| Formula | Symmetry | System | Functional | ¹⁷O NQCC [MHz] | Spin-up minus spin-down electron count in the atom's Voronoi cell [electrons] |
|---|---|---|---|---|---|
| monoclinic HfO2 | P21/c, No. 14 | complex of indium replacing hafnium and zirconium replacing hafnium, charge +1, spin 1, about C1 symmetry, nucleus: O with 2 Hf at 2.07 to 2.10 Å and 1 In at 2.08 Å, 2.77 Å from the atom with the most spin | r2SCAN on HSE06 geometries | -2.34 | 0.098 |